Computed values

- the gas-phase ligand exchange MoCl4 + Al(CH3)3 → Mo(CH3)Cl3 + Al(CH3)2Cl: ωB97M-V on a saddle from the learned potential OrbMol-v2 (remark: not checked against measurements; DFT didn't confirm this saddle) transition-state electronic energy relative to the separated reactants (triplet path, step 2 of 2) -87.8 kJ/mol
- gamma-InSe, interstitial carbon atom (C_i), with the pure elements as reservoirs: r2SCAN+rVV10 with HSE06 band edges (remark: a lower state may be missing; not checked against measurements) formation energy (E_F = E_g/2) 4.72 eV, q minimizing the formation energy E_f(q) at E_F = E_g/2 above the VBM 0.00 e
- SiOCN glass (H atomic fraction 11%, model stoichiometry Si40O40N18C10H14), one Cl2 molecule: transition-state theory on PBE0-D3(BJ) on r2SCAN+rVV10 geometries (remark: not checked against measurements; the glass is a bond-switching model; may hold only below about 10^4 Pa; for the intact gas, which may also react with the glass; may be too low, as a cell with no path isn't counted; uncertain by an order of magnitude or more; a real film may be far more permeable) log10 P (P in mol m⁻¹ s⁻¹ Pa⁻¹, dilute gas, 25 °C, median of 2 cells) -23.5
- CH3C(O)CHCCH adsorbed on the Al/Ir-terminated IrAl(110) surface: rev-vdW-DF2 minimum adsorbate–surface C–Ir distance 2.09 Å, minimum adsorbate–surface C–Al distance 2.27 Å, minimum adsorbate–surface O–Al distance 1.96 Å, minimum adsorbate–surface O–Ir distance 2.19 Å, r_max(C–C), adsorbate-internal bonds 1.49 Å, r(C–O) within the adsorbate 1.37 Å
- Si2ON2 (Cmc21), Ag on Si's site, in the growth that favours it most, with chemical potentials relative to the elements of 0 eV for Ag and -1.69 eV for Si: r2SCAN with HSE06 band edges (remark: not converged with the cell's size; not checked against measurements) defect formation energy at the valence band maximum (q = +1) 8.63 eV, defect formation energy at the valence band maximum (q = 0) 9.20 eV, defect formation energy at the valence band maximum (q = -1) 10.97 eV, defect formation energy at the valence band maximum (q = -2) 14.01 eV, formation energy (E_F = E_g/2) 7.40 eV
- V2N (P-31m), dissolved W, rich limits set by the pure elements or spontaneous vacancies, ignoring other compounds: r2SCAN meta-GGA (remark: this method missed its lab check; this route is in doubt) activation energy for V-vacancy-mediated diffusion at equilibrium under V-rich conditions, referenced to the most stable site 5.92 eV, activation energy for V-vacancy-mediated diffusion at equilibrium under N-rich conditions, referenced to the most stable site 4.28 eV
- adsorbed H2S on hydroxylated bixbyite-type In2O3(111), 3.4 bridging OH/nm², coverage 0.56 per nm², reacted: split into SH (on In) and H (on O), 1 S-H bond opened: r2SCAN+rVV10 (remark: not checked against measurements; other products may be lower) E_ads for reactive adsorption from the gas phase (negative if exothermic) -1.50 eV
- 4H-SiC (P63mc, no. 186), silicon-site platinum (Pt_Si), 4H polytype, hexagonal (h) Si site, charge -1, 3 unpaired electrons, no free-carrier scattering, 1e20 defects/cm³, averaged over directions: r2SCAN + T-matrix and Boltzmann transport (remark: this method missed its lab check on dopants that give free carriers; the defect's scattering is probably a little low; leaves out scattering by the defect's spin or reorientation) phonon thermal conductivity at 200 K 178 W/(m K), phonon thermal conductivity at 400 K 111 W/(m K), phonon thermal conductivity at 600 K 82.8 W/(m K)
- gaseous YCl2(NCO), name: dichloro(isocyanato)yttrium: binary-encounter-Bethe (BEB) theory on Hartree-Fock orbitals with an ωB97M-V threshold (remark: not checked against measurements; Hartree-Fock's electronic state may differ from DFT's) maximum total EI cross section 13.8 Å², electron energy at which the ionization cross section peaks 78 eV
- the gas-phase ligand exchange WOCl4 + AlH(CH3)2 → WH(O)Cl3 + Al(CH3)2Cl: ωB97M-V//ωB97X-D3(BJ) (remark: not checked against measurements; one step's saddle wasn't found in DFT) TS enthalpy at 298 K relative to separated reactants (singlet pathway, step 2 of 2) -95.5 kJ mol⁻¹
- gaseous Ru(EtCp)2, 10 Pa in 100 Pa of N2: unimolecular rate theory on ωB97M(2)//PBE0-D3(BJ) (remark: the same calculation in ωB97M-V missed its lab check on main-group rates) upper-limit log10 k_tot (k_tot in s⁻¹), single-step unimolecular dissociation, all channels, 100 °C -28.8, upper-limit log10 k_tot (k_tot in s⁻¹), single-step unimolecular dissociation, all channels, 200 °C -18.6, upper-limit log10 k_tot (k_tot in s⁻¹), single-step unimolecular dissociation, all channels, 300 °C -11.9, upper-limit log10 k_tot (k_tot in s⁻¹), single-step unimolecular dissociation, all channels, 400 °C -7.2, minimum possible temperature for the overall single-step unimolecular decomposition rate to reach 0.01 s⁻¹ 560 °C
- gas-phase reaction HfCl3(NHiPr) → HfCl3 + NHiPr: a collision-limit estimate on ωB97M(2)//PBE0-D3(BJ) (remark: not checked against measurements) log10 of the upper limit to the high-pressure-limit rate constant (s⁻¹) at 200 °C -28.5, log10 of the upper limit to the high-pressure-limit rate constant (s⁻¹) at 300 °C -20.1, log10 of the upper limit to the high-pressure-limit rate constant (s⁻¹) at 400 °C -14.2